Compound	Theory	Remark	Result
In₀.₂₅Al₀.₂₅Ga₀.₅As/Zn₀.₁₂₅Mg₀.₈₇₅S₀.₀₆₂₅Se₀.₉₃₇₅ heterostructure, strained to In₀.₂₅Ga₀.₇₅As (110)	HSE06 + spin-orbit coupling	this method failed a lab check: barrier for electrons	electron barrier from the first layer into the second 0.362 eV
AlSb₀.₁₂₅As₀.₈₇₅/AlSb₀.₀₆₂₅As₀.₉₃₇₅ heterostructure, strained to GaAs (001)	HSE06 + spin-orbit coupling	-	electron barrier from the first layer into the second 0.0232 eV; hole barrier from the first layer into the second 0.131 eV; calculated first layer's gap 1.62 eV; calculated second layer's gap 1.78 eV
CdS0.3125Te0.6875/AlSb on AlSb(110)	HSE06 + spin-orbit coupling	this method failed a lab check: barrier for electrons	electron barrier from the first layer into the second 0.936 eV
In0.5Al0.375Ga0.125As0.625Sb0.375/In0.5Al0.375Ga0.125Sb on AlSb(001)	HSE06 + spin-orbit coupling	-	electron barrier from the first layer into the second 0.568 eV; hole barrier from the first layer into the second -0.383 eV; calculated first layer's gap 0.679 eV; calculated second layer's gap 0.864 eV
Ge0.875Sn0.125/Si0.5Ge0.5 on Ge0.9Sn0.1(001)	HSE06 + spin-orbit coupling	-	electron barrier from the first layer into the second -0.195 eV; hole barrier from the first layer into the second 0.312 eV; calculated first layer's gap 0.280 eV; calculated second layer's gap 0.397 eV
In₀.₉₃₇₅Al₀.₀₆₂₅As₀.₉₃₇₅Sb₀.₀₆₂₅/In₀.₅₆₂₅Al₀.₃₁₂₅Ga₀.₁₂₅As₀.₈₇₅Sb₀.₁₂₅ heterostructure, strained to GaSb (001)	HSE06 + spin-orbit coupling	-	electron barrier from the first layer into the second 0.320 eV; hole barrier from the first layer into the second -0.00230 eV; calculated first layer's gap 0.298 eV; calculated second layer's gap 0.616 eV
GaSb/Hg0.125Cd0.8125Mg0.0625Se on GaSb(110)	HSE06 + spin-orbit coupling	this method failed a lab check: barrier for electrons	electron barrier from the first layer into the second -0.736 eV
Al0.1875Ga0.8125N/GaN on Al0.8125Ga0.1875N(0001)	HSE06 + spin-orbit coupling	-	electron barrier from the first layer into the second -0.219 eV; calculated first layer's gap 3.68 eV; calculated second layer's gap 3.31 eV
GaSb0.3125As0.6875/Al0.875Ga0.125As0.3125Sb0.6875 heterostructure, strained to GaSb0.3125As0.6875 (001)	HSE06 + spin-orbit coupling	-	electron barrier from the first layer into the second 0.365 eV; hole barrier from the first layer into the second -0.0118 eV; calculated first layer's gap 0.819 eV; calculated second layer's gap 1.17 eV
GaAs/In₀.₁₂₅Al₀.₅Ga₀.₃₇₅As₀.₈₁₂₅Sb₀.₁₈₇₅ heterostructure, strained to GaAs (001)	HSE06 + spin-orbit coupling	-	electron barrier from the first layer into the second 0.263 eV; hole barrier from the first layer into the second -0.0753 eV; calculated first layer's gap 1.30 eV; calculated second layer's gap 1.49 eV
β-In0.25Ga1.75O3/β-Al0.75Ga1.25O3 on β-Ga2O3(010)	a dielectric-dependent hybrid + spin-orbit coupling	-	electron barrier from the first layer into the second 1.01 eV; calculated first layer's gap 4.85 eV; calculated second layer's gap 5.78 eV
Al₀.₁₂₅Ga₀.₈₇₅As₀.₇₅Sb₀.₂₅/Al₀.₁₂₅Ga₀.₈₇₅As₀.₅₆₂₅Sb₀.₄₃₇₅ heterostructure, strained to Al₀.₁₂₅Ga₀.₈₇₅As₀.₇₅Sb₀.₂₅ (001)	HSE06 + spin-orbit coupling	-	electron barrier from the first layer into the second 0.127 eV; hole barrier from the first layer into the second -0.200 eV; calculated first layer's gap 1.02 eV; calculated second layer's gap 0.952 eV